Calculated properties

r2SCAN on r2SCAN+rVV10 geometries run on α-cristobalite SiO2(101) with 4.9 Q³ silanols/nm², F atom (bonded to Si of the surface) of reacted XeF2 (split into FHOXe (with OH from the slab, with no bond to the surface) and F (on Si)), coverage 0.61 per nm² (remark: other products may be lower) finished: ground-state partial charge on F from Bader analysis = -0.85 e, final-state Bader charge of F, including the core-hole charge = -0.02 e, number of electrons gained by the adsorbate on core-hole formation from Bader analysis, which overestimates the charge transfer = 0.12